We ran r2SCAN on Ni9BiSb2O3 (space group P-3m1) (applied [0001]–[1-100] shear of +1.2%) and found that its average nearest-neighbor distance is 2.139 angstrom, its shortest Sb–neighbor distance in the first coordination shell is 2.749 angstrom and its longest Sb–neighbour distance in the first coordination sphere is 2.821 angstrom.
We ran PBEsol on Zr2NiS4 (space group Cm) (-4.5% uniaxial strain along [010]) and found that its V/N is 18 Å³/atom.
We ran PBEsol on Ti3Pd5 (space group P4/mmm) and found that its computed band gap is 0.0 eV.
When Co4Al3Ge (space group Pmmm) (-2% [001] uniaxial strain) is calculated with TASK, the near-Fermi-level density of states (DOS, window half-width ≈ 0.2 eV) is 0.386 states/eV per atom, the electron spin polarization in an energy window around EF is 59.91 % and the maximum spin magnetic moment on a single atom is 0.505 μB.
We ran PBEsol+D3 on CdZnO2 (space group P3m1) (-1% uniaxial strain along [1-100]) and found that its elastic strain energy is 0.341 meV/atom and its uniaxial normal stress (compression negative) is -0.739 GPa.
When Y4Ta3NbO16 (space group C2) is calculated with MACE-MPA-0 (machine-learned potential), the B0 is 132 GPa.
We ran HSE06 on NbFe2Al (space group P4/mmm) and found that its elastic constant C33 is 421.5 GPa, its elastic constant C44 is 142.4 GPa, its νH is 0.219, its aggregate compressional wave velocity VP is 7.415 km s⁻¹, its vt (polycrystal) is 4.447 km s⁻¹ and its θD from elastic constants is 627.3 K.
When γ-Ba4Ta2O9 (space group P63/m) (at 8 GPa) is calculated with optPBE-vdW, the direction-averaged hole mass mh (harmonic mean) is 2.476 mₑ.
When Mn2Au4Ni3 (space group C2/m) is calculated with PET-OMat-S (machine-learned potential) (remark: without LO-TO splitting), the highest Γ-point phonon frequency is 217 1/cm.
When Cu2CdSiS4 (space group Aem2) is calculated with r²SCAN+SOC (remark: doubtful: it includes the strain energy of another functional's geometry), the ΔEf is -0.5 eV atom⁻¹.
When Mg3Cu4Sn (space group I4/mmm) is calculated with r2SCAN, the ΔEf is -0.1 eV atom⁻¹.
We ran PET-OMAD-S (machine-learned potential) on ZrMoSn2S8 (space group C2/m) and found that its V/N is 22 Å³/atom.